According to hybrid DFT (HSE06), tetragonal CdInGaGeN$_4$ in #82 (-1% uniaxial strain along [100]) has an effective mass of electrons of 0.15 m₀.
At the TM level, NaUO3 in Pm-3m (remark: doubtful) shows an effective mass of electrons of 1.34 m₀.
According to DFT-LDA, orthorhombic YScGaN$_3$ in #44 (at 5 GPa) has an effective mass of electrons of 0.34 m₀.
At the rev-vdW-DF2 level, monoclinic lead oxalate in #15 (+1.6% biaxial strain in the (010) plane, other dimensions held) (remark: doubtful) shows an effective mass of electrons of 3.14 m₀.
According to DFT (r2SCAN), YAP (yttrium orthoaluminate) (+1% biaxial strain in the (100) plane) has an effective mass of electrons of 1.79 m₀.
At the hybrid DFT (HSE06) level, trigonal LaYSiN$_2$O$_2$ in #156 shows an effective mass of electrons of 0.49 m₀.
According to MS-PBEl, monoclinic Al$_8$C$_2$S$_7$O in #8 (-1.5% biaxial strain in the (010) plane) has an effective mass of electrons of 0.35 m₀.
According to DFT (r2SCAN), tetragonal Al$_4$PAsSb$_2$ in #121 has an effective mass of electrons of 0.32 m₀.